gas-phase reaction Nb((CH3)3CN)(N(CH3)2)3 → Nb((CH3)3CN)(N(CH3)2)2 + N(CH3)2 by a collision-limit estimate on r2SCAN-D4//PBE0-D3(BJ) with Lindemann falloff (remark: not checked against measurements) -> log10 of the upper-bound rate coefficient in s⁻¹ (300 °C, 100 Pa N2 buffer gas) -9.4
a-InGaZnO (In:Ga:Zn = 2:2:1), Ga atom (bonded to 4 O at 1.80 to 1.87 Å), defect-free, quenched sample 2 by r2SCAN with semicore states (remark: such values missed their lab check; a learned potential made the glass; the sign means little, as η is near 1) -> C_Q (e²qQ/h) of ⁷¹Ga 16.5 MHz
a-InGaZnO4 (low density, 5.24 g/cc), Zn atom (bonded to 4 O; to 3 O without the defect; 2.66 Å from the defect) at interstitial H (charge +1; as a hydroxyl; nearest metals Zn at 2.7 Å, Zn at 2.7 Å, Zn at 2.7 Å, Zn at 3.5 Å and In at 3.8 Å) by HSE06 on r2SCAN geometries (remark: such values missed their lab check; a learned potential made the glass) -> ⁶⁷Zn NQCC (C_Q) -45.1 MHz
interstitially incorporated Li in amorphous MgSiO3, charge +1, Fermi level at mid-gap, mean over cells' lowest sites by r²SCAN (remark: not checked against measurements; a learned potential made the glass; the glass settled further in some cells) -> insertion energy relative to bulk Li -2.48 eV, solution energy with a gas-phase Li atom as reference -4.06 eV
CCHCHCCCHO* → CCHCHCCCO* + H* on Ir(211) by harmonic transition-state theory on rev-vdW-DF2 (remark: this method missed its lab check on barriers) -> log10(kf/s⁻¹) at 200 °C 7.0, log10(kf/s⁻¹) at 300 °C 8.2, log10(kf/s⁻¹) at 400 °C 9.1, log10(k_rev/s⁻¹) at 300 °C, per site at unit coverages 5.4
the gas-phase dissociative ionization e⁻ + AlMe2(StBu) → AlMe2 + StBu⁺ (rearranged) + 2 e⁻ by r2SCAN-D4//ωB97X-D3(BJ) (remark: not checked against measurements) -> 0 K thermochemical threshold energy 10.06 eV
gas-phase dissociative electron attachment e⁻ + HfEt(NMe2)2 → HfEt(NMe2)⁻ + NMe2 by B2GP-PLYP-D3(BJ)//ωB97X-D3(BJ) (remark: not checked against measurements) -> 0 K thermochemical threshold energy 3.77 eV
zinc-blende ZnSe [F-43m], Co on Zn's site by r²SCAN -> unpaired electron number in the q = 0 state 3, unpaired electron number in the q = -1 state 2, μ_Co in the PAW sphere at defect charge state q = 0 2.44 μB, μ_Co in the PAW sphere at defect charge state q = -1 1.86 μB
gas-phase reaction Al(Me-amd)I2 → Al(CH3NC(CH3)NCH2)I2 + H, Me-amd: N,N'-dimethylacetamidinate by a collision-limit estimate on PBE0-D3(BJ) with Lindemann falloff (remark: not checked against measurements) -> log10 of the upper-bound rate coefficient in s⁻¹ (300 °C, 100 Pa N2 buffer gas) -16.0
dried amorphous SiO2, with strained, exposed Si and 1.4 free OH per nm², surface Si atom (bonded to 4 O, and to S of the adsorbate; 1.5 Å below the adsorbate-free surface's top heavy atom) beside intact adsorbed H2S, coverage 0.69 per nm² by r2SCAN on r2SCAN+rVV10 geometries (remark: one small patch, and a learned potential made the glass; the surface is metastable, as it has a lower form) -> net Bader charge of the silicon atom in the ground state 3.16 e, q_Bader(Si) with the core hole (hole charge included) 3.10 e
an extra Li atom in amorphous La2O3, Fermi level at mid-gap by HSE06 on r2SCAN geometries (remark: not checked against measurements; a learned potential made the glass) -> minimum-energy charge state q 1 e
a free-standing (001) film of 6 cation layers cut from anatase (I41/amd) TiO2, at -2% biaxial strain, bare by r2SCAN+rVV10 (remark: not checked against measurements) -> longitudinal in-plane stress along the cell's 3.70 Å side in an equally strained bulk crystal (tension taken as positive) -5.87 GPa, in-plane normal stress of the equally strained bulk transverse to the 3.70 Å lattice vector (positive in tension) -5.95 GPa, absolute off-diagonal in-plane stress σxy of the equally strained bulk crystal (x ∥ 3.70 Å lattice vector) 0.02 GPa, surface stress along the 3.70 Å cell edge (tensile positive) -0.97 N/m, surface stress f⊥ (perpendicular to the 3.70 Å cell edge, positive for tension) 8.49 N/m, unsigned shear surface stress along the cell's 3.70 Å side 0.00 N/m